{"formula": "surface-bound cyclo-CH(SiCl2)CHCHCHCH on Si-terminated, (210)-oriented HfSi (unit cell with b < c < a)", "xc": "RPBE//rev-vdW-DF2", "remark": "the same calculation in rev-vdW-DF2 missed its lab check", "ΔEf [HCl(g)/SiH4(g)/CH4(g)/H2(g) reference] [eV]": 4.50}
{"formula": "oxygen vacancy near the a-SiO2/a-InGaZnO4 interface", "case": "4.2 Å deep in a-InGaZnO4 from interface 1, bonded to 1 Ga and 2 In, for EF at the valence band edge of a-InGaZnO4 and O2 molecules as the reservoir", "xc": "HISS", "remark": "one site in one model; not checked against measurements", "E_f (q = +1) [eV]": 0.71}
{"formula": "CH3CH(CH2)OH(ads) on W(110)", "xc": "RPBE//rev-vdW-DF2", "remark": "the same calculation in rev-vdW-DF2 missed its lab check", "formation energy taking CH4(g), H2O(g) and H2(g) as reference states [eV]": 2.72}
{"formula": "adsorbed COH on Al/Co-terminated CoAl(110)", "xc": "r2SCAN+rVV10//rev-vdW-DF2", "remark": "the same calculation in rev-vdW-DF2 missed its lab check; the slab's lower magnetic state isn't used", "formation energy taking CH4(g), H2O(g) and H2(g) as reference states [eV]": 1.05}
{"formula": "Ni(Me-amd) adsorbed on Al/Ni-terminated NiAl(110)", "case": "Me-amd: N,N'-dimethylacetamidinate", "xc": "rev-vdW-DF2", "remark": "this method missed its lab check", "formation energy taking Ni(s), CH4(g), NH3(g) and H2(g) as the reference states [eV]": 3.91}
{"formula": "CCHCHCO(ads) on Ni(111)", "xc": "optB88-vdW//rev-vdW-DF2", "remark": "the same calculation in rev-vdW-DF2 missed its lab check", "formation energy taking CH4(g), H2O(g) and H2(g) as reference states [eV]": 4.95}
{"formula": "RuCl(CO) adsorbed on Al-terminated RuAl(100) precovered with 5.6 C per nm²", "case": "slab cell with a surface area of 1.07 nm²", "xc": "r2SCAN+rVV10//rev-vdW-DF2", "remark": "the same calculation in rev-vdW-DF2 missed its lab check on clean surfaces; the surface itself rearranges; the layer rearranges into a higher form than its reference, and a lower one may exist", "reaction energy of formation from solid ruthenium and the gases CH4, H2O, HCl and H2 [eV]": 0.06, "ΔΔE_ads vs. clean surface (positive = weaker binding) [eV]": -0.47}
{"formula": "interstitial oxygen in amorphous indium gallium oxide (In:Ga = 1:1)", "case": "at a site where it rests at charge 0 as a peroxide ion, with O bonded to Ga at 1.93 Å, Ga at 1.94 Å, and O bonded to Ga at 1.98 Å, In at 2.15 Å, Fermi level at the conduction band minimum, against ½O2", "xc": "HSE06 (relaxed in HSE06)", "remark": "a learned potential made the glass; not checked against measurements, and a related check on crystals missed; one site in one model; includes a lasting rearrangement of the glass", "E_f (q = -1) [eV]": 0.00, "E_f (q = -2) [eV]": -1.48}
{"formula": "CCCHCHCCHO(ads) on Mo(111)", "xc": "r2SCAN+rVV10//rev-vdW-DF2", "remark": "the same calculation in rev-vdW-DF2 missed its lab check", "formation energy taking CH4(g), H2O(g) and H2(g) as reference states [eV]": 5.13}
{"formula": "F on O's site in amorphous Ga2O3", "case": "at an O site originally bonded to Ga at 1.83 Å, Ga at 1.91 Å, Ga at 1.92 Å, Fermi level at the conduction band minimum, against ½F2 and ½O2", "xc": "HISS", "remark": "a learned potential made the glass; not checked against measurements; one site in one model", "E_f (q = +1) [eV]": 1.29}
{"formula": "F_O in amorphous In-Zn oxide (In:Zn = 1:2)", "case": "mean over sites, Fermi level at the conduction band minimum, against ½F2 and ½O2", "xc": "HISS", "remark": "a learned potential made the glass; not checked against measurements; some sites trap no further electrons", "E_f (q = +1) [eV]": -0.94}
{"formula": "CCHCHCHCC adsorbed on Ir(111)", "xc": "r2SCAN+rVV10//rev-vdW-DF2", "remark": "the same calculation in rev-vdW-DF2 missed its lab check", "formation energy w.r.t. CH4(g) + H2(g) [eV]": 6.93}